{"compound": "third intermediate in the aqueous cleavage of the Si-O bond of Si(OH)F2-OSiH3 (a cluster model of SiO2) by HF2⁻", "system": "6 further explicit waters, etchant at 1 mol/L, associative path; at this point: adduct", "method": "ωB97M-V/SMD//B3LYP-D4", "Wiberg bond order between the central Si and the leaving O": 0.38, "q_IAO(central Si) [e]": 1.96, "IAO charge on the leaving O [e]": -0.85}
{"compound": "third intermediate in the aqueous cleavage of the Si-O bond of SiF3-OSiH3 (a cluster model of SiO2) by H2F3⁻", "system": "3 further explicit waters, etchant at 1 mol/L, associative path; at this point: adduct", "method": "ωB97M-V/SMD//B3LYP-D4", "Wiberg bond order between the central Si and the leaving O": 0.41, "q_IAO(central Si) [e]": 2.00, "IAO charge on the leaving O [e]": -0.86}